Computed values

r²SCAN gives a substitutional Cr impurity at the Nb site in cubic pyrochlore Ca₂Nb₂O₇ (substituted fraction x = 1/8) (remark: doubtful) a substitution energy of 4.5 eV. HISS predicts that the (0 1 0) facet of Ba₄Sr₂Ca₃ [C2/m, No. 12] (4.7 Å thin film) (remark: doubtful: it includes the strain energy of another functional's geometry) has a surface energy of 0.3 J/m². r²SCAN gives ZrFe4Al8 [I4/mmm] a density of states within about 0.4 eV of the Fermi level of 0.443 states/eV per atom, a spin polarisation near the Fermi level of -23.71 % and a largest spin moment on one atom of 1.910 μB. HSE06 predicts that a substitutional Au impurity at the Nb site (5-fold site) in γ-Nb₄N₃ [I4/mmm, No. 139] (substituted fraction x = 1/20) has a substitution energy of 4.0 eV. PBEsol predicts that a neutral interstitial H atom in YInSe₂ [R-3m, No. 166] (28-atom supercell, referenced to the pure elements) has a formation energy of 1.0 eV. LDA predicts that a neutral Al vacancy in LaYGa2Al2 [P-3m1] (24-atom cell) has a density of states within about 0.4 eV of the Fermi level of 0.626 states/eV per atom. BLYP+D3 gives kermesite (Sb₂OS₂) [P-1, No. 2] a hole mass (harmonic mean over directions) of 1.027 m_e. r2SCAN+SOC predicts that Nb₃TiC₂Ge₂ [P3m1, No. 156] has a density of states within about 0.4 eV of the Fermi level of 0.447 states/eV per atom.